Crystal; Symmetry; Case; Theory; Result
SiGe; Fmmm; (010) facet, 14.3 Å film, hydrogen-capped; DFT-HSE06; conduction band minimum below the vacuum level 3.63 eV
Rb4NiO4 (rubidium nickel oxide); C2/m; -; DFT-HSE06; total magnetic moment per atom 0.22 μB/atom
Pt4S4Se3Te; P3m1; -; r2SCAN+rVV10; "a 3.674 Å; c-axis length 20.97 Å"
SrTeO4; P2/c; (010) surface, 12.1 Å film; DFT-HSE06; conduction band minimum below the vacuum level 2.70 eV